According to DFT (PBE), tetragonal HfWO5 in I4mm (remark: doubtful) has a conduction-band effective mass of 0.43 mₑ.
According to r2SCAN meta-GGA, cubic K2NaAlF6 in Fm-3m (+2% biaxial strain in (111), no Poisson relaxation) has a conduction-band effective mass of 0.54 mₑ.
At the DFT (PBEsol) level, Cs2AgInCl6 double perovskite shows a conduction-band effective mass of 0.26 mₑ.
According to DFT (PBEsol), tetragonal Ba8As4OH2 in I4/mmm has a conduction-band effective mass of 0.21 mₑ.
According to r2SCAN meta-GGA, monoclinic InAuS3 in C2/c has a conduction-band effective mass of 0.60 mₑ.
At the DFT (PBEsol) level, La2NAs in P3m1 shows a conduction-band effective mass of 0.33 mₑ.
According to DFT (PBE), tetragonal ordered AlP0.8As0.2 in I-4m2 (remark: doubtful) has a conduction-band effective mass of 0.35 mₑ.
At the DFT-LDA level, tetragonal Al3As2Sb in I-4m2 (remark: doubtful) shows a conduction-band effective mass of 0.39 mₑ.
According to DFT (PBE), orthorhombic ordered Na0.25Li0.75H in Pmmm has a conduction-band effective mass of 0.38 mₑ.
According to DFT (PBEsol), orthorhombic ordered Zr0.8Hf0.2O2 in Immm (at 3 GPa) has a conduction-band effective mass of 0.78 mₑ.
At the DFT-LDA level, tetragonal RbBr2F in P4/mmm shows a conduction-band effective mass of 0.35 mₑ.
At the DFT (PBEsol) level, trigonal Zn3SeTe2 in P3m1 shows a conduction-band effective mass of 0.09 mₑ.